Computed values

formula & case & functional & remark & result \\
\hline
a-InZnO (In:Zn = 5:1) & O atom (neighbours In at 2.08 Å (which has 5 O), In at 2.11 Å (5 O), In at 2.27 Å (6 O), In at 2.27 Å (5 O)), quenched sample no. 2, free of defects, convolved with a 1 eV broadening function, energies calibrated on the observed peak of ZnO & r2SCAN with a full core hole & not checked against measurements; a learned potential made the glass & O K-edge XANES peak height (absolute cross section, peak 1 of 3) 1.20 Mb; cross section at the 2nd of 3 maxima in the O K-edge NEXAFS 0.83 Mb; O K-edge absorption cross section at the 3rd of 3 peaks 0.69 Mb \\
amorphous In-Zn oxide (In:Zn = 2:1) & O atom (neighbours Zn at 1.97 Å (which has 4 O), In at 2.02 Å (5 O), Zn at 2.04 Å (5 O); 3.74 Å from the defect) at an O vacancy (charge 0; the missing O was bonded to 1 In and 3 Zn; nearest metals Zn at 1.9 Å, In at 2.2 Å, Zn at 2.3 Å, Zn at 2.3 Å and In at 3.3 Å), 1 eV broadening, energy scale calibrated to ZnO's measured peak & r2SCAN with a full core hole & not checked against measurements; a learned potential made the glass; includes a lasting rearrangement of the glass & O K-edge XANES peak height (absolute cross section, peak 1 of 3) 0.79 Mb; cross section at the 2nd of 3 maxima in the O K-edge NEXAFS 0.91 Mb; O K-edge absorption cross section at the 3rd of 3 peaks 0.54 Mb \\
amorphous In-Ga-Zn oxide (In:Ga:Zn = 1:3:6) & O atom (neighbours Ga at 1.84 Å (which has 4 O), Zn at 1.93 Å (4 O), In at 2.21 Å (6 O); 3.0 Å from the defect) at an O vacancy (charge +2; the missing O was bonded to 1 Ga and 3 Zn; nearest metals Zn at 2.0 Å, Zn at 2.0 Å, Ga at 2.2 Å, Zn at 2.8 Å and Ga at 3.0 Å), 1 eV broadening, energy scale calibrated to ZnO's measured peak & LAK with a full core hole on r2SCAN geometries & not checked against measurements; a learned potential made the glass; includes a lasting rearrangement of the glass & O K-edge XANES peak height (absolute cross section, peak 1 of 3) 0.90 Mb; cross section at the 2nd of 3 maxima in the O K-edge NEXAFS 0.81 Mb; O K-edge absorption cross section at the 3rd of 3 peaks 0.46 Mb \\
amorphous InGaZnO_x (In/Ga/Zn molar ratio 1/4/1) & O atom (neighbours Ga at 1.81 Å (which has 4 O), Ga at 1.92 Å (6 O), Ga at 1.94 Å (5 O)), quenched sample no. 4, free of defects, convolved with a 1 eV broadening function, energies calibrated on the observed peak of ZnO & r2SCAN with half a core hole & not checked against measurements; a learned potential made the glass & O K-edge XANES peak height (absolute cross section, peak 1 of 3) 1.49 Mb; cross section at the 2nd of 3 maxima in the O K-edge NEXAFS 0.88 Mb; O K-edge absorption cross section at the 3rd of 3 peaks 0.85 Mb \\
amorphous In-Ga-Zn oxide (In:Ga:Zn = 2:3:1) & O atom (neighbours Ga at 1.94 Å (which has 6 O), Ga at 1.97 Å (5 O), In at 2.06 Å (5 O); 2.81 Å from the defect) at an O vacancy (charge 0; the missing O was bonded to 2 In and 1 Ga; nearest metals In at 2.2 Å, In at 2.3 Å, Ga at 2.9 Å, In at 3.0 Å and Zn at 3.4 Å), 1 eV broadening, energy scale calibrated to ZnO's measured peak & r2SCAN with a full core hole & not checked against measurements; a learned potential made the glass; it may ionize in a larger cell & O K-edge XANES peak height (absolute cross section, peak 1 of 3) 0.49 Mb; cross section at the 2nd of 3 maxima in the O K-edge NEXAFS 0.94 Mb; O K-edge absorption cross section at the 3rd of 3 peaks 0.87 Mb \\
amorphous In-Ga oxide (In:Ga = 1:1) & O atom (neighbours Ga at 1.83 Å (which has 4 O), Ga at 1.86 Å (5 O), In at 2.16 Å (6 O)), defect-free, quenched sample 6, 1 eV broadening, energy scale calibrated to ZnO's measured peak & r2SCAN with half a core hole & not checked against measurements; a learned potential made the glass & O K-edge XANES peak height (absolute cross section, peak 1 of 2) 0.91 Mb; cross section at the 2nd of 2 maxima in the O K-edge NEXAFS 1.16 Mb \\
a-InGaO (In:Ga = 1:5) & O atom (neighbours Ga at 1.85 Å (which has 5 O), Ga at 1.88 Å (5 O), Ga at 1.94 Å (4 O); 2.62 Å from the defect) at an O vacancy (charge 0; the missing O was bonded to 3 Ga; nearest metals Ga at 1.5 Å, Ga at 1.6 Å, Ga at 2.1 Å, Ga at 3.3 Å and Ga at 3.4 Å), broadening width 1 eV, energies corrected to reproduce the experimental peak in ZnO & r2SCAN with half a core hole & not checked against measurements; a learned potential made the glass & O K-edge XANES peak height (absolute cross section, peak 1 of 3) 1.16 Mb; cross section at the 2nd of 3 maxima in the O K-edge NEXAFS 0.73 Mb; O K-edge absorption cross section at the 3rd of 3 peaks 0.67 Mb \\
amorphous InGaZnO_x (In/Ga/Zn molar ratio 1/1/2) & O atom (neighbours Ga at 1.82 Å (which has 4 O), Zn at 1.95 Å (4 O), In at 2.11 Å (5 O)), quenched sample no. 5, free of defects, convolved with a 1 eV broadening function, energies calibrated on the observed peak of ZnO & r2SCAN with half a core hole & not checked against measurements; a learned potential made the glass & O K-edge XANES peak height (absolute cross section, peak 1 of 2) 1.06 Mb; cross section at the 2nd of 2 maxima in the O K-edge NEXAFS 0.45 Mb \\
a-GaZnO (Ga:Zn = 2:1) & O atom (neighbours Ga at 1.84 Å (which has 4 O), Ga at 1.86 Å (5 O), Ga at 1.96 Å (5 O)), quenched sample no. 8, free of defects, convolved with a 1 eV broadening function, energies calibrated on the observed peak of ZnO & LAK with a full core hole on r2SCAN geometries & not checked against measurements; a learned potential made the glass & O K-edge XANES peak height (absolute cross section, peak 1 of 3) 1.32 Mb; cross section at the 2nd of 3 maxima in the O K-edge NEXAFS 0.72 Mb; O K-edge absorption cross section at the 3rd of 3 peaks 0.50 Mb \\
a-InZnO (In:Zn = 1:5) & O atom (neighbours Zn at 1.84 Å (which has 3 O), Zn at 1.96 Å (4 O), Zn at 1.99 Å (3 O), Zn at 2.03 Å (4 O); 1.88 Å from the defect) at an O vacancy (charge 0; the missing O was bonded to 1 In and 4 Zn; nearest metals Zn at 1.7 Å, Zn at 1.7 Å, In at 2.3 Å, Zn at 2.3 Å and Zn at 2.4 Å), broadening width 1 eV, energies corrected to reproduce the experimental peak in ZnO & r2SCAN with a full core hole & not checked against measurements; a learned potential made the glass; it may ionize in a larger cell & O K-edge XANES peak height (absolute cross section, peak 1 of 3) 0.49 Mb; cross section at the 2nd of 3 maxima in the O K-edge NEXAFS 0.98 Mb; O K-edge absorption cross section at the 3rd of 3 peaks 0.49 Mb \\
amorphous Ga-Zn oxide (Ga:Zn = 1:1) & O atom (neighbours Ga at 1.89 Å (which has 4 O), Ga at 1.90 Å (4 O), Ga at 1.99 Å (4 O), Zn at 2.48 Å (4 O); 2.62 Å from the defect) at an O vacancy (charge +2; the missing O was bonded to 1 Ga and 3 Zn; nearest metals Ga at 2.2 Å, Zn at 2.7 Å, Zn at 2.8 Å, Zn at 2.8 Å and Zn at 3.1 Å), 1 eV broadening, energy scale calibrated to ZnO's measured peak & r2SCAN with half a core hole & not checked against measurements; a learned potential made the glass; includes a lasting rearrangement of the glass & O K-edge XANES peak height (absolute cross section, peak 1 of 2) 1.52 Mb; cross section at the 2nd of 2 maxima in the O K-edge NEXAFS 1.18 Mb \\
amorphous InGaZnO_x (In/Ga/Zn molar ratio 2/1/3) & O atom (neighbours Zn at 1.93 Å (which has 4 O), Zn at 2.01 Å (3 O), Ga at 2.02 Å (4 O), Zn at 2.02 Å (4 O); 2.64 Å from the defect) at an O vacancy (charge 0; the missing O was bonded to 2 In, 1 Ga and 1 Zn; nearest metals In at 1.7 Å, Zn at 1.9 Å, Ga at 2.1 Å, In at 2.7 Å and Zn at 3.7 Å), broadening width 1 eV, energies corrected to reproduce the experimental peak in ZnO & r2SCAN with half a core hole & not checked against measurements; a learned potential made the glass & O K-edge XANES peak height (absolute cross section, peak 1 of 2) 1.05 Mb; cross section at the 2nd of 2 maxima in the O K-edge NEXAFS 0.82 Mb \\